First-principles data

Calculations on Sc2Ta2AlGa3Si4 (C2) with PBE yield a mean distance from Ga to its 10 nearest neighbours of 2.830 Å and a mean distance from Al to its 10 nearest neighbours of 2.820 Å.